Simulation summary

LaC8 [P6/mmm, hexagonal] by HSE06 => electronic density of states near the Fermi level (within about 0.2 eV) 0.152 states/eV per atom